DFT results

According to r2SCAN meta-GGA, SrLa8Ir5 (C2/m) has a total DOS at the Fermi energy calculated with SOC of 0.74 per eV per atom.

According to r2SCAN meta-GGA, MgFeRhIr (F-43m) has a total DOS at the Fermi energy calculated with SOC of 0.36 per eV per atom and a cohesive energy E_c including the spin-orbit interaction of 4.82 eV/atom.

According to r2SCAN meta-GGA, rhombohedral Th3Pd4 (R-3) has a total DOS at the Fermi energy calculated with SOC of 0.67 per eV per atom.

According to r2SCAN meta-GGA, Ni4SnAs3 (Imm2) has a total DOS at the Fermi energy calculated with SOC of 0.41 per eV per atom.

At the r2SCAN+rVV10 level, triclinic Cs3Am2Cl8 (P-1) shows a total DOS at the Fermi energy calculated with SOC of 0.69 per eV per atom.

At the r2SCAN meta-GGA level, monoclinic AgAu6Zn2 (C2/m) shows a total DOS at the Fermi energy calculated with SOC of 0.27 per eV per atom.

At the r2SCAN meta-GGA level, orthorhombic V5Fe6Sn (Immm) shows a total DOS at the Fermi energy calculated with SOC of 0.71 per eV per atom.

At the r2SCAN meta-GGA level, Ho6BiO12 (R-3) (remark: 4f levels left out) shows a total DOS at the Fermi energy calculated with SOC of 0.42 per eV per atom.

According to r2SCAN meta-GGA, hexagonal URuGa (P-62m) has a total DOS at the Fermi energy calculated with SOC of 1.00 per eV per atom.

According to r2SCAN meta-GGA, tetragonal BaPdAuGe2 (P4/nmm) has a total DOS at the Fermi energy calculated with SOC of 0.50 per eV per atom.

According to r2SCAN meta-GGA, TiTaRh (Cmcm) has a total DOS at the Fermi energy calculated with SOC of 0.84 per eV per atom and a cohesive energy E_c including the spin-orbit interaction of 6.32 eV/atom.

According to r2SCAN meta-GGA, orthorhombic Y2IrPtSi4 (Amm2) has a total DOS at the Fermi energy calculated with SOC of 0.33 per eV per atom and a cohesive energy E_c including the spin-orbit interaction of 5.82 eV/atom.

According to r2SCAN meta-GGA, monoclinic La3Au2N (C2/c) has a total DOS at the Fermi energy calculated with SOC of 0.57 per eV per atom.

According to r2SCAN meta-GGA, tetragonal Ba4Cd3Tl (I4/mmm) has a total DOS at the Fermi energy calculated with SOC of 0.74 per eV per atom.

At the r2SCAN meta-GGA level, cubic ScRu2Sn (Fm-3m) shows a total DOS at the Fermi energy calculated with SOC of 0.89 per eV per atom.

According to r2SCAN+rVV10, PrYbSe3 (Cmcm) has a total DOS at the Fermi energy calculated with SOC of 0.45 per eV per atom.

According to r2SCAN meta-GGA, tetragonal Ca2Au4ZnGe3 (P-4m2) has a total DOS at the Fermi energy calculated with SOC of 0.39 per eV per atom.

At the r2SCAN meta-GGA level, tetragonal ZrNi9Sb2 (P4/mmm) shows a total DOS at the Fermi energy calculated with SOC of 0.61 per eV per atom.

At the r2SCAN meta-GGA level, Ni2Pd3Pt2 (C2/m) shows a total DOS at the Fermi energy calculated with SOC of 0.86 per eV per atom.

At the r2SCAN meta-GGA level, tetragonal Y2RhIr (P4/mmm) shows a total DOS at the Fermi energy calculated with SOC of 0.43 per eV per atom and a cohesive energy E_c including the spin-orbit interaction of 5.82 eV/atom.

At the r2SCAN meta-GGA level, ScNi4Pt (F-43m) shows a total DOS at the Fermi energy calculated with SOC of 0.97 per eV per atom and a cohesive energy E_c including the spin-orbit interaction of 5.00 eV/atom.

According to r2SCAN+rVV10, Ba2CuSb2 (C2/m) has a total DOS at the Fermi energy calculated with SOC of 0.06 per eV per atom.

According to r2SCAN meta-GGA, rhombohedral Ba3Pt7In2 (R-3m) has a total DOS at the Fermi energy calculated with SOC of 0.45 per eV per atom.

According to r2SCAN meta-GGA, tetragonal MoNi12Sb3 (P4/mmm) has a total DOS at the Fermi energy calculated with SOC of 0.84 per eV per atom.

At the r2SCAN meta-GGA level, monoclinic Y5TeS4 (C2/m) shows a total DOS at the Fermi energy calculated with SOC of 0.45 per eV per atom.

At the r2SCAN meta-GGA level, hexagonal Hf4SnC3 (P6_3/mmc) shows a total DOS at the Fermi energy calculated with SOC of 0.26 per eV per atom.

According to r2SCAN meta-GGA, orthorhombic Sc7Au2Te2 (Imm2) has a total DOS at the Fermi energy calculated with SOC of 0.80 per eV per atom.

According to r2SCAN meta-GGA, tetragonal HfZr2InN (P4/mmm) has a total DOS at the Fermi energy calculated with SOC of 0.69 per eV per atom.

At the r2SCAN+U level, Ra4AcMn3O12 (R-3m) shows a total DOS at the Fermi energy calculated with SOC of 0.39 per eV per atom.

According to r2SCAN meta-GGA, monoclinic Pd5Pt2Cu4 (C2/m) has a total DOS at the Fermi energy calculated with SOC of 0.97 per eV per atom.

According to r2SCAN meta-GGA, tetragonal CaPd2Sn2 (P4/nmm) has a total DOS at the Fermi energy calculated with SOC of 0.44 per eV per atom.

According to r2SCAN meta-GGA, tetragonal Ti2IrIn (P4/mmm) has a total DOS at the Fermi energy calculated with SOC of 0.83 per eV per atom.